Computed values

Formula	Space group	System	Theory	Remark	Result
zinc-blende GaSb	F-43m	Si on Sb's site, charge -1, atom: Sb with 4 Ga at 2.65 to 2.69 Å, 4.3 Å from the defect	r²SCAN ΔSCF	such values missed their lab check, which had only other elements; one k-point can split like atoms by about 0.3 eV	core-level Sb 3d binding-energy shift (relative to the perfect crystal) -0.23 eV; initial-state part of the Sb 3d shift (relative to the perfect crystal) -0.23 eV; final-state (screening) part of the Sb 3d shift (relative to the perfect crystal) 0.00 eV
rutile germanium dioxide	P4_2/mnm	antimony dopant on a germanium site next to a gallium dopant on a germanium site, charge 0, atom: Sb with 6 O at 1.93 to 1.97 Å, part of the defect	PBEsol ΔSCF on r²SCAN geometries	such values missed their lab check, which had only other elements	core-level Sb 3d binding-energy shift (relative to Sb on Ge's site at charge +1) -0.45 eV